Computed values

rutile tin(IV) oxide, F dopant on an O site complexed with a vacant Sn site, charge -2, spin 1/2, about C1 symmetry, nucleus: Sn with 6 O at 2.02 to 2.08 Å, 2.07 Å from the atom with the most spin by HSE06 (remark: the isotropic part lacks core polarization) → smallest-magnitude ¹¹⁹Sn A-tensor principal component 231 MHz, intermediate-magnitude principal component of the tin-119 hyperfine interaction 239 MHz, largest-magnitude principal value of the ¹¹⁹Sn hyperfine tensor 251 MHz